Simulation summary

The (0001) surface of CuGeAsSe (R3m) was studied in DFT-r2SCAN, where its E_ad of H using r²SCAN equals 0.21 eV.
a RuTa2(001) slab (I4/mmm) was studied in DFT-r2SCAN, where its E_ad of H using r²SCAN equals -0.595 eV.
a D019 GaFe3(10-10) slab was studied in DFT-r2SCAN, where its E_ad of H using r²SCAN equals -0.76 eV, its E_ad of S using r²SCAN equals -1.94 eV and its r2SCAN-calculated ΔΔE_ads(H − S) equals 1.18 eV.
Within DFT-r2SCAN, NbZr5C6 (C2/m) is found to have an E_ad of H using r²SCAN of -0.41 eV.
The (100) surface of La2RhAu (P21/m) was studied in DFT-r2SCAN, where its E_ad of H using r²SCAN equals -0.93 eV, its r2SCAN E_ad(CO) equals -2.095 eV and its E_ads(H) − E_ads(CO) (r²SCAN) equals 1.16 eV.
a GaMnV6(100) slab (Pm-3) was studied in DFT-r2SCAN, where its E_ad of H using r²SCAN equals -0.99 eV, its E_ad of S using r²SCAN equals -3.45 eV and its r2SCAN-calculated ΔΔE_ads(H − S) equals 2.46 eV.
The (121) surface of Ta3GaSi (Pmc21) (slab: large) was studied in DFT-r2SCAN, where its E_ad of H using r²SCAN equals -1.23 eV, its r2SCAN E_ad(OH) equals -2.197 eV and its E_ads(H) − E_ads(OH) (r²SCAN) equals 0.97 eV.
Within DFT-r2SCAN, the (001) surface of Ti4CO5 (C2/m) is found to have an E_ad of H using r²SCAN of -0.707 eV.
a Hf4C3O(201) slab (Cmmm) was studied in DFT-r2SCAN, where its E_ad of H using r²SCAN equals -0.22 eV.
The (107) surface of Zr4Cu3 (I4/mmm) (slab: large) was studied in DFT-r2SCAN, where its E_ad of H using r²SCAN equals -1.26 eV.
Within DFT-r2SCAN, a BeHfSi(10-12) slab (P6_3/mmc) is found to have an E_ad of H using r²SCAN of -1.30 eV, an E_ad of N using r²SCAN of -2.51 eV and a r2SCAN-calculated ΔΔE_ads(H − N) of 1.21 eV.
Within DFT-r2SCAN, a Co2Zr6N(001) slab (C2/m) (slab: large) is found to have an E_ad of H using r²SCAN of -1.08 eV.
a Pd2Sb3Te(0001) slab (P-3m1) was studied in DFT-r2SCAN, where its E_ad of H using r²SCAN equals 0.38 eV, its E_ad of O using r²SCAN equals 1.25 eV and its r2SCAN-calculated ΔΔE_ads(H − O) equals -0.88 eV.
The (20-1) surface of Hf2NiGa3 (Cm) was studied in DFT-r2SCAN, where its E_ad of H using r²SCAN equals -0.50 eV, its E_ad of N using r²SCAN equals -1.95 eV and its r2SCAN-calculated ΔΔE_ads(H − N) equals 1.45 eV.
Hf2Zr2Al3 (P6/mmm) was studied in DFT-r2SCAN (remark: −1.08 eV on another face), where its E_ad of H using r²SCAN equals -1.302 eV.
an AgHf(001) slab (P4/nmm) was studied in DFT-r2SCAN, where its E_ad of H using r²SCAN equals -0.23 eV.
The (111) surface of L12 Cu3Ag (Pm-3m) was studied in DFT-r2SCAN, where its E_ad of H using r²SCAN equals -0.308 eV.
Within DFT-r2SCAN, the (22-1) surface of Zr5O2 (C2/c) (slab: large) is found to have an E_ad of H using r²SCAN of -1.42 eV.
an Au2Mg(110) slab (I4/mmm) was studied in DFT-r2SCAN, where its E_ad of H using r²SCAN equals 0.134 eV, its r2SCAN E_ad(CO) equals -0.39 eV and its E_ads(H) − E_ads(CO) (r²SCAN) equals 0.52 eV.
Within DFT-r2SCAN, a CuAu-I-type PdMn(101) slab is found to have an E_ad of H using r²SCAN of -0.43 eV, an E_ad of O using r²SCAN of -0.51 eV and a r2SCAN-calculated ΔΔE_ads(H − O) of 0.08 eV.
a CuPd5Mg2(112) slab (P4/mmm) (slab: large) was studied in DFT-r2SCAN, where its E_ad of H using r²SCAN equals -0.69 eV, its E_ad of S using r²SCAN equals -1.716 eV and its r2SCAN-calculated ΔΔE_ads(H − S) equals 1.02 eV.
Within DFT-r2SCAN, the (001) surface of Ti6MnRu5 (Immm) is found to have an E_ad of H using r²SCAN of -1.044 eV.
Within DFT-r2SCAN, a MoGaO2(100) slab (P2/c) is found to have an E_ad of H using r²SCAN of -0.21 eV, a r2SCAN E_ad(OH) of -0.807 eV and an E_ads(H) − E_ads(OH) (r²SCAN) of 0.60 eV.
a rock-salt zirconium carbide(100) slab was studied in DFT-r2SCAN, where its E_ad of H using r²SCAN equals -0.62 eV, its r2SCAN E_ad(OH) equals -0.103 eV and its E_ads(H) − E_ads(OH) (r²SCAN) equals -0.52 eV.